| Compound | Symmetry | Case | Functional | Result | observed |
|---|---|---|---|---|---|
| alpha-B | R-3m | -1.6% uniaxial strain along [11-20] | hybrid DFT (HSE06) | calculated smallest direct gap 2.314 eV; hole mass (harmonic mean over directions) 0.266 m_e; energy relative to the unstrained cell 2.866 meV/atom; uniaxial stress, positive in tension -8.059 GPa | B (amorphous): smallest direct gap 2.08 eV (298 K, onset of direct absorption, tentative assignment, 0.37 um film, optical absorption); unstrained B (β-rhombohedral, R-3m): hole mass 1.8 m_e |
| Al5As4Sb | I-4 | - | hybrid DFT (HSE06) | calculated smallest direct gap 2.400 eV; hole mass (harmonic mean over directions) 0.248 m_e | - |